DFT results

Formula  Functional  Activation barrier from the adsorbed reactant [eV]
the reaction BF* → B* + F* on Ir(100)  RPBE//rev-vdW-DF2  1.99